Computed values

PBEsol on r²SCAN+rVV10 geometries gives a free-standing (111) slab of polar orthorhombic (Pca21) ZrO₂ with 6 cation layers (polar axis c, with 1 × (OH⁻ added on the positive face and H⁺ added on the negative face), doped with 1 Ge for Zr per 46 Å² cell, dopants in the outermost cation layer at the polarization's negative face) (remark: not checked against measurements; includes a lasting rearrangement of the host) an energy of solution of germanium from rutile GeO₂, forming monoclinic ZrO₂ of 0.520 eV per Ge.